Pb2WO5 (C2/m); r²SCAN+rVV10; shear modulus 19 GPa; Young's modulus 49 GPa
TeSe5 (C2); HSE06 with spin-orbit coupling; calculated band gap 1.30 eV
Sc10In3Te3 (P-62m); PBEsol; density 5.46 g/cm³; energy above competing phases 9 meV/atom; states at Fermi level 0.75 per eV per atom
ordered Hf0.5Ti0.5N (P4/mmm), neutral vacant nitrogen site; r²SCAN with the RPA's correction; energy of a vacancy of the most electronegative element with the RPA's correction 3.10 eV
Na2W2O7 (Cmc21); HSE06; net magnetic moment 0.00 μB/atom
Gd2O2(CO3) (Cmcm); r²SCAN+U ΔSCF, scaled to measurement; estimated energy of Ce³⁺'s lowest 4f-5d absorption 3.16 eV
(010) M'-HoTaO4 surface; r2SCAN; surface energy 0.85 J/m2
CaTeO4 (Pbcn); r2SCAN; shear modulus 44 GPa; Young's modulus 115 GPa
Sr7Cu8TiO16 (I4/mmm); r²SCAN+U; volume 12.8 Å³/atom
Hg3TeS2 (Imm2); r²SCAN+rVV10; net magnetic moment 0.00 μB/atom
Nd3FeGaSe7 (P63); r2SCAN (remark: 4f moments left out; the magnetic order is undecided); largest atomic moment 3.39 μB; magnetisation 0.00 T
La2Cu2Ga (Immm), (001) surface; RPBE (remark: on (001), O next to La, H to Cu and La); barrier to splitting adsorbed H2O in RPBE 0.24 eV; transition-state energy for splitting H2O in RPBE -0.322 eV; energy of H2O's fragments side by side in RPBE -2.40 eV
Hf8Ti2FeSb5 (I422); r2SCAN; formation energy -0.54 eV/atom
La3AlO6 (Cmc21); HSE06; calculated band gap 5.80 eV
InGe6Te8 (R-3); optB88-vdW; formation energy -0.04 eV/atom
CuMg2InS4 (Pmn21); HSE06; calculated least direct gap 2.46 eV